Formula; Space group; System; Functional; Energy of substitution [eV]
zirconium aluminum telluride (Zr6AlTe2); P31m; selenium substituting for tellurium, 1 in 6; MACE-MPA-0 (machine-learned potential); -0.44
MoN; P31c; As substituting for Mo (site 1 of 2), 1 in 24; PET-OMat-S (machine-learned potential); 4.27